Computed values

Crystal & Space group & System & Method & Largest spin moment on one atom [μB] \\
\hline
chromium tantalate & Cmmm, orthorhombic & -2% biaxial strain parallel to (001) & HSE06 hybrid DFT & 2.870 \\
CoF7KZr & Cmcm, orthorhombic & - & r2SCAN meta-GGA & 2.770 \\